| formula | space group | system | method | theoretical bandgap [eV] | measured |
|---|---|---|---|---|---|
| NbSn2Se2S4 | C2/m | (001) plane strained biaxially by -1.5% | r2SCAN+D3(BJ)-ATM | 0.00 | - |
| Mn2FeCoC4 | I-4 | -2.4% uniaxial strain along [001] | PBEsol | 0.00 | - |
| Ba2Ni2Sn | C2/c | - | HSE06 | 0.00 | - |
| Ge8H24N6NiO4 | P-1 | - | HSE06 | 3.68 | - |
| SC16 GaAs | - | -1.5% [111] uniaxial strain | rSCAN | 0.00 | unstrained GaAs (cubic, F-43m): band gap = 1.42 eV (direct) |
| C12H16CdN2S8 | C2/m | - | mTASK | 2.22 | - |
| Hf2CN4 | P-3m1 | (0001) plane strained biaxially by +2% | HSE06 | 3.48 | - |
| ZnRhF6 | P3 | - | PBEsol | 0.00 | - |
| ordered InTe0.5Se0.5 | Fmmm | (010) plane strained biaxially by -1.5% | HSE06 | 0.23 | - |
| C38H40Cl6N6O2S2 | P-1 | P = 1 GPa | mBEEF | 0.73 | - |
| Cd2Pb3Sn3S8 | Pmm2 | +0.5% uniaxial strain along [100] | HSE06 | 0.19 | - |
| MoNbS4 | Amm2 | - | HSE06+D3(BJ) | 0.00 | - |
| Cd3SnTe3S | Cm | - | LDA | 0.56 | - |
| Cd5Hg3S8 | P3m1 | -0.8% biaxial strain in the (11-20) plane | HSE06 | 1.24 | - |
| CaEuFe4Si4 | Cmmm | (010) plane strained biaxially by -1% | PBEsol | 0.00 | - |
| VMoSiC3 | P3m1 | - | HSE12s | 0.00 | - |
| BeZnSe2 | Cc | - | HSE06 | 3.52 | - |
| MnAl | P4/mmm | spin-parallel state | WC | 0.00 | - |
| CaSn2S3 | P-3m1 | - | HISS | 1.06 | - |
| SrBaHf2O6 | P4/mmm | - | HSE06@PBE | 5.45 | - |
| PbGeSeO6 | P312 | +0.75% [0001] uniaxial strain | HSE06 | 3.44 | - |
| CoPd2PtTe6 | R-3 | P = 1 GPa | PBEsol | 0.00 | - |
| ordered In0.5Ga0.5Te | I222 | - | r2SCAN | 0.28 | - |
| Cr2MoCo5 | Cmmm | - | SOGGA | 0.00 | - |